| crystal | theory | remark | shortest bond from adsorbate Ta to surface N [Å] | shortest bond from adsorbate Ta to surface Ta [Å] | shortest bond from adsorbate Br to surface Ta [Å] | shortest bond from adsorbate N to surface Ta [Å] | longest Ta-Br bond length within the adsorbate [Å] | Ta-N bond length within the adsorbate [Å] |
|---|---|---|---|---|---|---|---|---|
| Ta(NH)Br3 adsorbed on N-terminated ε-TaN(10-11) | rev-vdW-DF2 | some starts fell apart, so it may be short-lived | 2.02 | 2.76 | 2.80 | 2.15 | 2.78 | 2.09 |